DFT results

Compound  Space group  Functional  Density of states N(E) averaged over approximately E_F ± 0.2 eV [states/eV per atom]  Spin polarization around the Fermi energy [%]  Largest local spin magnetic moment μ_spin [Bohr magnetons]
CrFe4Ni  F-43m  r2SCAN+rVV10  0.817  -26.46  3.304